First-principles data

formula	space group	case	theory	hole mass (harmonic mean over directions) [m_e]
CuPt-ordered Ga2PAs	R3m	at 2 GPa	PBEsol+SOC	0.148